Computed values

Calculations on a (11-20)-oriented surface of As2Ga3Sb (P3m1, trigonal) (10.4 Å film) with PBE yield an electron affinity of 4.06 eV. Calculations on a (010)-oriented surface of TiSiO4 (titanium orthosilicate) (Cmmm, orthorhombic) (9.5 Å film) with LDA yield an electron affinity of 7.39 eV. Calculations on a (001)-oriented surface of cristobalite-type germanium oxide (P41212, tetragonal) (14.4 Å film) with PBE yield an electron affinity of 5.84 eV. With revPBE+D3(BJ), we obtain for a two-dimensional crystal of CdI2-type H2O2Zn (4 layers) an electron affinity of 0.88 eV. With HSE06@PBE, we obtain for the (100) surface of Cd2HgTe3 (I-4m2) (4.7 Å film) an electron affinity of 3.54 eV. Calculations on a (110)-oriented surface of cubic potassium antimonide (Fm-3m, cubic) (14.5 Å film) with optB88-vdW yield an electron affinity of 1.62 eV. In the lab, K3Sb (cubic, Fm-3m) shows an electron affinity of 0.9 eV (p-type photocathode). Calculations on the (10-10) surface of In6PN5 (P31m) (10.9 Å film) with LDA yield an electron affinity of 4.96 eV. Calculations on a neutral Te-on-Se antisite (Te_Se) (site 1 of 3) in a sheet of InSb3Se3Te3 (20-atom cell) with HSE06@PBE (remark: doubtful) yield an electron affinity of 4.65 eV. Calculations on a sheet of Al2SeS (R3m) (2 layers) with PBEsol+D3 yield an electron affinity of 4.11 eV. Calculations on a (10-10)-oriented surface of greenockite (cadmium(II) sulfide) (14.6 Å film) with PBEsol yield an electron affinity of 4.69 eV. As measured, CdS (P63mc) has an electron affinity of 4.5 eV. With HSE06@PBE, we obtain for a two-dimensional crystal of Sb2Se3 (antimony(III) selenide) (Pnma, orthorhombic) (3 layers) an electron affinity of 4.02 eV. In experiments on Sb2Se3 (Pnma), the electron affinity is 4.15 eV. With HSE06@PBE, we obtain for a (001)-oriented surface of orthorhombic sodium fluoborate (3.4 Å film) an electron affinity of 1.32 eV.